Simulation summary

Calculations on sodium interstitial at the C-core 90-degree Shockley partial in CSi (space group No. 216) (Burgers vector 1/6⟨112⟩, line along ⟨110⟩, glide plane (111), core structure: glide set, with the double-period reconstruction, one defect per 12.3 Å of line) with HSE06 on r2SCAN geometries (remark: the same calculation in r2SCAN missed its lab check in Si) yield a defect–dislocation binding energy at EF = EV + 0.55 eV, positive for attraction of 3.31 eV and a defect–dislocation binding energy at EF = EV + 2.23 eV, positive for attraction of 3.32 eV.
With dielectric-dependent r2SCAN hybrid on r2SCAN geometries, we obtain for Ge interstitial at the 90° Shockley partial dislocation in Si (space group No. 227) (Burgers vector 1/6⟨112⟩, line along ⟨110⟩, glide plane (111), core structure: glide set, with the double-period reconstruction, one defect per 15.4 Å of line) (remark: the same calculation in r2SCAN missed its lab check; the core shifts or is rebuilt, so it depends on the defects' spacing) a defect–dislocation binding energy at midgap EF, q = 0 at the core and q = +2 in the bulk, positive for attraction of 2.18 eV.
Calculations on oxygen interstitial at the Ga-core 30-degree Shockley partial in AsGa (space group No. 216) (Burgers vector 1/6⟨112⟩, line along ⟨110⟩, glide plane (111), core structure: glide set, with its core atoms paired along the line, one defect per 16.0 Å of line) with HSE06 on r2SCAN geometries (remark: the same calculation in r2SCAN missed its lab check in Si) yield a defect–dislocation binding energy at EF = EV + 0.42 eV, positive for attraction of 1.40 eV and a defect–dislocation binding energy at EF = EV + 1.27 eV, positive for attraction of 1.37 eV.